DFT results

We ran HSE06 on r²SCAN geometries on slip along [0001] on the (101̄0) plane of hexagonal BeO in P6₃mc (d = 1.55 Å between the atomic planes on either side of the cut) (remark: not checked against measurements; a relaxation didn't converge; the crystal came apart on this path, so it's no barrier to slip) and found that its unstable stacking-fault energy, relaxed only along the normal is 3672 mJ/m². We ran B2GP-PLYP-D3(BJ)//ωB97X-D3(BJ) on the gas-phase dissociative electron attachment e⁻ + RuCpEt(CO) → RuCp(CO)⁻ + C2H5 (remark: not checked against measurements) and found that its thermochemical threshold E_th(0 K) is 1.79 eV. When the surface reaction cyclo[C(CHCH₃)CHCHCHCHCH](ads) → cyclo[C(CHCH₂)CHCHCHCHCH](ads) + H(ads) on Mo(111) is calculated with harmonic transition-state theory on r²SCAN+rVV10//rev-vdW-DF2 (remark: the same calculation in rev-vdW-DF2 missed its lab check on barriers), the log10 of the forward rate coefficient in s⁻¹ at 200 °C is 10.5, the log10 of the forward rate coefficient in s⁻¹ at 300 °C is 11.0, the log10 of the forward rate coefficient in s⁻¹ at 400 °C is 11.3 and the base-10 logarithm of the per-site reverse rate constant in s⁻¹ at 300 °C and unit coverages is 4.8. When the reaction Ru(tmm)(CO)3 → Ru(tmm)(CO)2* + CO (Ru(tmm)(CO)3 = tricarbonyl(trimethylenemethane)ruthenium) on hydroxylated monoclinic ZrO2(-111), with 4.5 bridging OH per nm² (1.33 nm² cell) is calculated with r²SCAN+rVV10 (remark: this method missed its lab check on barriers), the E_TS − E_IS, with the adsorbed state as initial state (IS) is 1.48 eV and the energy of the transition state with respect to the separated reactants is 0.70 eV. When a neutral Y atom interacting with a neutral Ru atom in vacuum (lowest-energy electronic solution found, classical scattering integral over the repulsive part of the pair potential, Ru impact on Y at rest, energy as E_lab) is calculated with scalar-relativistic r²SCAN (remark: not checked against measurements), the cross-section for nuclear stopping at an energy of 214 eV is 471 eV Å², the cross-section for nuclear stopping at an energy of 641 eV is 952 eV Å², the cross-section for nuclear stopping at an energy of 2137 eV is 1830 eV Å² and the cross-section for nuclear stopping at an energy of 6410 eV is 2880 eV Å². When a (111) slab of cubic CoSi₂ in Fm3̄m (outer planes as cut: Si/Si/Co/Si at depths of 0.0/1.5/2.3/3.1 Å) is calculated with optB88-vdW//rev-vdW-DF2 (remark: not checked against measurements), the γ_surf (at mid-range chemical potentials) is 1.93 J/m^2. We ran r²SCAN+rVV10 on rescaled rev-vdW-DF2 geometries on inward hopping of H at the Si termination of PtSi(011) (axes b < a < c, 1.3 H atoms/nm², from its most stable site up to 2.37 Å deep to that 2.37 to 4.73 Å deep) (remark: not checked against measurements; a host atom moved far off its site; a lower route may have been missed) and found that its ZPE-uncorrected overall barrier is 0.91 eV. When a N-for-O substitution (NO) in zincite (ZnO) (total spin moment of 2 μB in the +1 charge state and 1 μB in the 0 charge state) is calculated with DFT-HSE06 (remark: one charge is never the lowest (negative U); such energies were too low in their lab check), the vertical photoluminescence energy for electron capture at charge +1 is 1.37 eV and the vertical excitation energy from the VBM to the defect level, initial charge state +1 is 1.18 eV. When gaseous Ru(CO)4 (name: tetracarbonylruthenium) is calculated with PBE0-D3(BJ)//ωB97X-D3(BJ) (remark: not checked against measurements), the IP_vert is 8.32 eV, the AIE is 7.47 eV, the vertical electron affinity is 1.49 eV, the AEA is 1.93 eV and the vertical detachment energy of the anion is 2.38 eV. When an isolated pair of neutral Li and Co atoms (lowest electronic state found, relative to the separate atoms) is calculated with scalar-relativistic Hartree-Fock (remark: not checked against measurements), the interaction energy at a separation of 0.7 Å is 65.64 eV, the interaction energy at a separation of 0.8 Å is 40.26 eV, the interaction energy at a separation of 0.9 Å is 25.44 eV, the interaction energy at a separation of 1 Å is 16.79 eV, the interaction energy at a separation of 1.1 Å is 11.72 eV and the interaction energy at a separation of 1.2 Å is 8.670 eV. We ran rev-vdW-DF2//r²SCAN+rVV10 on the silicon (111) surface, fully hydrogen-terminated with one H per top Si atom, after adsorbing 1.7 H per nm² (1.15 nm² surface cell) (remark: a rebuilt layer, which a real surface needn't reach; r2SCAN+rVV10 missed its lab check on level shifts) and found that its change in vacuum level on surface modification, aligned to the potential in the slab interior is 0.13 eV. We ran DFT (LDA) on polar orthorhombic (Pca21) Hf0.5Zr0.5O2 with Cd on 3.12% of the cation sites and compensating vacancies on 1.56% of the O sites (stress-free, one quasi-random Zr16Hf15CdO63 cell, single domain, axis 1 the long one and 3 along the polarization as counted from fluorite) (remark: not checked against measurements) and found that its piezoelectric modulus e33 is -1.45 C m⁻², its piezoelectric modulus e31 is -0.97 C m⁻², its piezoelectric modulus e32 is -1.49 C m⁻², its piezoelectric modulus e15 is -0.10 C m⁻² and its piezoelectric modulus e24 is 0.71 C m⁻².